F6Fe2Yb [P4_2/mnm] was studied in r2SCAN+U (remark: the magnetic order is undecided), where its maximum local moment m_max equals 3.43 μ_B, its volume magnetization μ0M equals 0.00 T, its absolute DOS spin polarization at EF equals 0.00 % and its magnetic energy difference ΔE = E_other − EFM (lowest-energy other order) equals -5 meV per magnetic atom.